Formula	Space group	System	Functional	Remark	Result
bilayer of a-HfO₂ on top of a-InGaZnO₄	-	O atom (bonded to 3 Hf at 2.02 to 2.15 Å; 0.5 Å from the defect's centre; 2.3 Å into the amorphous HfO2 from the interface) at an O vacancy (charge +2; 1.9 Å into the amorphous HfO2 from the interface) in a stack	r²SCAN ΔSCF on HSE06 geometries	atoms' shifts narrowly missed their lab check; one small model of the interface; includes a wider rearrangement of the stack; atoms move off their sites; the defect has rebonded away from its first site	ΔBE (O 1s, same atom, with defect minus without) 1.09 eV
a-Ga-Zn-O (cation ratio Ga:Zn = 1:1)	-	O atom (neighbours Ga at 1.87 Å (which has 4 O), Ga at 1.87 Å (4 O), Zn at 2.04 Å (4 O), Zn at 2.41 Å (4 O); 3.22 Å from the defect) at an O vacancy holding one H (charge -1; as H on metal; the missing O was bonded to 1 Ga and 2 Zn; nearest metals Zn at 1.5 Å, Zn at 2.1 Å, Ga at 2.7 Å, Ga at 2.9 Å and Ga at 3.4 Å)	r²SCAN ΔSCF	not checked against measurements; a learned potential made the glass; metals trap two of the electrons; without the cell's charged background, about 0.2 eV higher per unit of positive charge	oxygen 1s core-level binding energy minus its mean value in the film without defects 0.26 eV
W(110)/a-Al₂O₃/W(110) stack with 6.2 extra O atoms per nm²	-	O atom (bonded to 3 Al at 1.82 to 1.88 Å; 2.8 Å from the defect's centre; 3.3 Å into the amorphous Al2O3 from the electrode's outer plane) at interstitial O (1.3 Å outside the electrode's outer plane) in a stack	r²SCAN ΔSCF	atoms' shifts narrowly missed their lab check; one small model of the interface; the stack has a lower, rebuilt form	ΔBE (O 1s, same atom, with defect minus without) -0.19 eV
amorphous In-Ga-Zn oxide (In:Ga:Zn = 1:4:1)	-	O atom (neighbours Ga at 1.84 Å (which has 4 O), Ga at 1.86 Å (4 O), Zn at 2.01 Å (4 O); 2.18 Å from the defect) at an O vacancy (charge +2; the missing O was bonded to 2 Ga and 1 Zn; nearest metals Ga at 2.0 Å, Ga at 2.3 Å, Ga at 2.6 Å, Zn at 2.7 Å and In at 3.4 Å)	HSE06 ΔSCF on r²SCAN geometries	not checked against measurements; a learned potential made the glass; includes a lasting rearrangement of the glass; without the cell's charged background, about 0.2 eV higher per unit of positive charge	oxygen 1s core-level binding energy minus its mean value in the film without defects 0.43 eV
Mo(110)/a-SiO₂/Mo(110) stack with 1.8 extra O atoms per nm²	-	O atom (bonded to 1 Si at 1.61 Å and 1 Ti at 1.89 Å with an angle of 99°; bonded to the added Ti; 3.3 Å into the amorphous SiO2 from the electrode's outer plane) at Ti on Si's site (2.5 Å into the amorphous SiO2 from the electrode's outer plane) in a stack	LAK ΔSCF on r²SCAN geometries	atoms' shifts narrowly missed their lab check; one small model of the interface; the stack has a lower, rebuilt form; includes a wider rearrangement of the stack; the shift's zero is unsure by a few tenths of an eV	O 1s binding energy minus its average over sites 3 to 5.5 Å from the metal in amorphous SiO₂ without the defect -1.98 eV
amorphous In-Ga-Zn oxide (In:Ga:Zn = 3:2:1)	-	O atom (neighbours Ga at 1.81 Å (which has 4 O), In at 2.07 Å (5 O), In at 2.13 Å (6 O); 3.73 Å from the defect) at an O vacancy (charge 0; the missing O was bonded to 2 In, 1 Ga and 1 Zn; nearest metals Ga at 1.5 Å, In at 2.1 Å, In at 2.6 Å, Zn at 2.9 Å and Zn at 3.0 Å)	r²SCAN ΔSCF	not checked against measurements; a learned potential made the glass	oxygen 1s core-level binding energy minus its mean value in the film without defects -0.18 eV
amorphous In-Ga oxide (In:Ga = 1:2)	-	O atom (neighbours Ga at 1.86 Å (which has 5 O), Ga at 1.98 Å (4 O), In at 2.07 Å (5 O); 2.44 Å from the defect) at interstitial H (charge -1; as H on metal; nearest metals Ga at 1.6 Å, Ga at 2.0 Å, Ga at 2.9 Å, Ga at 3.0 Å and In at 3.1 Å)	r²SCAN ΔSCF	not checked against measurements; a learned potential made the glass; usually not the lowest form at this charge; without the cell's charged background, about 0.2 eV higher per unit of positive charge	oxygen 1s core-level binding energy minus its mean value in the film without defects -0.40 eV
a-Ga-Zn-O (cation ratio Ga:Zn = 1:5)	-	O atom (of those within 4 Å) whose 1s level changes most at an O vacancy holding one H (charge -1; with two electrons trapped on metals)	HSE06 ΔSCF on r²SCAN geometries	not checked against measurements; a learned potential made the glass; without the cell's charged background, about 0.2 eV higher per unit of positive charge; some sites may ionize in a larger cell; some sites aren't minima in HSE06; most sites are probably less stable than at charge +1	site-averaged O 1s CLS (25 sites, site BE minus mean O BE in the defect-free film) -0.34 eV; lowest O 1s core-level shift among 25 sites, relative to the mean O 1s binding energy of the defect-free film -1.22 eV; maximum ΔEB(O 1s) over 25 sites, referenced to the mean for O in the defect-free film 0.96 eV; O 1s core-level binding energy shift relative to the O average in the defect-free film, averaged over the 3 sites bonded to 1 Ga and 2 Zn -0.81 eV; O 1s core-level binding energy shift relative to the O average in the defect-free film, averaged over the 9 sites bonded to 1 Ga and 3 Zn -0.06 eV; avg. ΔBE(O 1s) (7 sites bonded to 4 Zn, vs. mean O BE of the defect-free film) -0.54 eV
c-In₂O₃	-	W-for-In substitution paired with a Zn-for-In substitution (WIn–ZnIn), charge +2, on the In site with 6 O at 2.13 to 2.23 Å, atom: O with 1 W at 1.83 Å and 2 In at 2.37 Å, 1.8 Å from the defect	HSE06 ΔSCF on r²SCAN geometries	such values missed their lab check	ΔEB(O 1s) relative to the perfect crystal 1.63 eV
hexagonal La₂O₃	P3̄m1	Sr-for-La substitution paired with H at an interstitial site (Sr_La–Hᵢ), charge 0, atom: O with 3 La at 2.34 to 2.42 Å and 1 Sr at 2.44 Å, 2.4 Å from the defect	PBEsol ΔSCF on r²SCAN geometries	such values missed their lab check	O 1s XPS chemical shift vs. the equivalent site in the defect-free crystal -0.15 eV; ΔEB(O 1s) relative to the perfect-crystal O site average -0.02 eV
monoclinic HfO2(001) on amorphous SiO2	-	O atom (bonded to 1 Si at 1.57 Å and 1 Hf at 1.96 Å with an angle of 158°; 4.3 Å from the defect's centre; 0.8 Å into the amorphous SiO2 from the interface) at interstitial H (charge -1; 0.5 Å into the amorphous SiO2 from the interface) in a stack	PBEsol ΔSCF on HSE06 geometries	atoms' shifts narrowly missed their lab check; one small model of the interface; includes this model's interface dipole	O 1s core-level shift (CLS) referenced to the mean binding energy within the m-HfO₂ in the absence of the defect -0.30 eV; O 1s core-level shift in the initial-state approximation, referenced to the average over interior sites of defect-free m-HfO₂ -1.20 eV; total minus initial-state O 1s binding-energy shift, both referenced to the average inside monoclinic HfO₂ without the defect 0.90 eV
Si0.5Ge0.5(100)-(2×1), with one H on each dimer atom	-	O atom (in CH3O; bonded to C, and to Si of the surface) of reacted HCHO (turned into CH3O (with H from the slab, on Si)), coverage 0.82 per nm²	PBEsol ΔSCF on r²SCAN+rVV10 geometries	not checked against measurements; one random arrangement of the alloy; other products may be lower	O 1s core-level shift (CLS) from the line of O bound to C in gas-phase HCHO -3.14 eV